Simulation summary

1. NdCuO3 (R-3c): r2SCAN+U (remark: 4f levels left out) theoretical least direct gap 1.13 eV, theoretical band gap with spin-orbit coupling 0.78 eV